crystal; symmetry; system; theory; remark; result; experimental value
Bi2Ta3NbGe4Sb2; I4mm; -; DFT-PBE; -; density of states within about 0.4 eV of the Fermi level 0.303 states/eV per atom; -
ScMn2S3; Immm; -; DFT-PBEsol; -; formation energy -0.99 eV/atom; -
stishovite (SiO2); P42/mnm; (100) surface, 8.5 Å film; DFT-PBE; -; ionization potential 8.64 eV; SiO2 (amorphous): ionisation energy = 9.4 eV
orthorhombic LaScO3; Pnma; (001) surface, 11.3 Å film; DFT-PBEsol; -; "mean distance to the nearest neighbour 2.113 Å; distance between the film's outermost nuclei 10.11 Å; shortest distance between two atoms 1.965 Å"; -
indium monoselenide; R3m; ultrathin sheet, number of layers: 3; PBE+D3; -; ionization potential 5.46 eV; -
CoSBr; Pmmn; sheet, 2 layers; vdW-DF-cx; -; cleavage energy 0.37 J/m2; -
alpha-ThSi2-type LaSi2; I41/amd; (100) surface, 4.3 Å film; DFT-PBE; doubtful: it includes the strain energy of another functional's geometry; surface energy 1.04 J/m2; -
Ba2RuSnO6; Fm-3m; -; DFT-HSE06; -; calculated band gap 0.00 eV; -
B3C6PN2; P1; -; DFT-r2SCAN; -; "hole mass (harmonic mean over directions) 0.359 m_e; highest zone-centre vibration of the computed cell 1177 cm⁻¹"; -
MoWSe4; C2/m; ultrathin sheet, 1-layer; PBE+D3(BJ); -; "mean distance to the nearest neighbour 2.532 Å; height between the outermost atoms 3.360 Å; lattice constant a 3.285 Å; lattice constant b 5.690 Å"; -
NbSnSe2Te2; P2/m; ultrathin sheet, number of layers: 2; PBE+D3(BJ); -; density of states within about 0.2 eV of the Fermi level 0.352 states/eV per atom; -
CsKAg2O2; Immm; -; DFT (LDA); doubtful; hole mass (harmonic mean over directions) 2.543 m_e; -
t-hafnia (100) surface; -; film thickness 3.6 Å; DFT-PBEsol; -; surface energy 1.05 J/m2; -
Ge2TeSe; Pmc21; ultrathin sheet, number of layers: 4; rev-vdW-DF2; doubtful; ionization potential 4.10 eV; -
Ag2In3; P-3m1; (10-10) surface, 8.1 Å film; vdW-DF-cx; -; calculated band gap 0.00 eV; -
Pd3Au2CuSn6; P-3m1; -; WC; doubtful: it includes the strain energy of another functional's geometry; formation energy -0.35 eV/atom; -